Computed values

Q: What does PBE0-D3(BJ)/SMD//B3LYP-D4 give for the aqueous cleavage of the Si-O bond of Si(CH2NH2)(OH)2-OSiH3 (a cluster model of a low-k film or a silane's monolayer) by water (helped by H3PO4) (3 further explicit waters, etchant at 1 mol/L, associative path) (remark: this method missed its lab check)?
A: The Gibbs free energy change from the separated reactants to the product complex at 25 °C is -39.0 kJ mol⁻¹.

Task: estimate the r2SCAN-D4/SMD//B3LYP-D4 result for the aqueous cleavage of the Si-O bond of Si(OH)F2-OSiH3 (a cluster model of SiO2) by HF with H3O⁺ (3 further explicit waters, etchant at 1 mol/L, its parts already together, associative path) (remark: this method missed its lab check).
Answer: Gibbs free energy change from the separated reactants to the product complex at 25 °C 27.4 kJ mol⁻¹